{"compound": "underdense amorphous InGaZnO₄ of density 5.24 g/cm³", "system": "Zn atom (bonded to 4 O at 1.95 to 2.03 Å), undefected host, quenched structure no. 5", "method": "HSE06 on r2SCAN geometries", "remark": "such values missed their lab check; a learned potential made the glass", "nuclear quadrupole coupling constant C_Q of ⁶⁷Zn [MHz]": -13.6}